Computed values

According to r2SCAN, La4MgAl2 (R-3m) has a heat of formation of -0.24 eV per atom. According to r²SCAN+rVV10, (NH4)2BeF4 (Pnma) has a heat of formation of -1.50 eV per atom. At the r²SCAN+rVV10 level, BaHgPuTe3 (#11) shows a heat of formation of -1.27 eV per atom. At the r2SCAN level, La2Ru3Zn (#166) shows a heat of formation of -0.23 eV per atom. According to r2SCAN, Cs2ZnZr2F12·6H2O (P21/c) has a heat of formation of -2.30 eV per atom. According to r²SCAN+rVV10, C4H5LiO2 (C2/c) has a heat of formation of -0.62 eV per atom. At the r²SCAN+rVV10 level, Nb3SeI6Cl (#156) shows a heat of formation of -0.83 eV per atom. At the r2SCAN level, Sr2HfNbO6 (#12) shows a heat of formation of -3.33 eV per atom. At the r2SCAN level, ScHfPd4Si2 (#38) shows a heat of formation of -0.89 eV per atom. According to r2SCAN, AcMn2H6 (#191) has a heat of formation of -0.38 eV per atom. According to r2SCAN, SrCaZn2F8 (#82) has a heat of formation of -3.40 eV per atom. According to r2SCAN, Nb3V3Ir2 (Pmm2) has a heat of formation of -0.45 eV per atom. At the r2SCAN level, HfNi4Au (F-43m) shows a heat of formation of -0.43 eV per atom. According to r2SCAN, Bi2AuO5 (#130) has a heat of formation of -0.87 eV per atom. According to r2SCAN, La2Ni3PdGa2 (#156) has a heat of formation of -0.58 eV per atom. At the r²SCAN+rVV10 level, C9H10ClN3O (P-1) shows a heat of formation of -0.17 eV per atom. At the r2SCAN level, La8Ge5Se (#82) shows a heat of formation of -1.12 eV per atom. At the r2SCAN level, AgV3O8 (#164) shows a heat of formation of -2.13 eV per atom. At the r²SCAN+rVV10 level, B2 SrTe shows a heat of formation of -1.79 eV per atom. According to r²SCAN+U, Ba3Mn2WO9 (#164) has a heat of formation of -2.70 eV per atom. According to r2SCAN, Pt5Zn2Ge (Pbam) has a heat of formation of -0.50 eV per atom. According to r2SCAN, Mg6Ga5Sn (#65) has a heat of formation of -0.12 eV per atom. At the r2SCAN level, Sr2Au2AsP (#187) shows a heat of formation of -1.05 eV per atom. At the r²SCAN+rVV10 level, Pd2SI2 (#141) shows a heat of formation of -0.31 eV per atom. At the r2SCAN level, Cr2Al (#139) shows a heat of formation of -0.15 eV per atom. As measured, it has a formation enthalpy of -32.7 kJ/mol (C11). At the r²SCAN+rVV10 level, Ba2RuCuN (P4/mmm) shows a heat of formation of -0.25 eV per atom. At the r2SCAN level, Ca4RhAg (#123) shows a heat of formation of -0.22 eV per atom. At the r²SCAN+rVV10 level, K4CaBr6 (#167) shows a heat of formation of -2.07 eV per atom. At the r2SCAN level, BaTc2O8 (#12) shows a heat of formation of -1.98 eV per atom. According to r2SCAN, Mg2PtCu (#119) has a heat of formation of -0.48 eV per atom. At the r²SCAN+U+rVV10 level, CsRbCoCl4 (P21/m) shows a heat of formation of -1.79 eV per atom. According to r²SCAN+U, TlPuVO6 (C2) has a heat of formation of -2.27 eV per atom.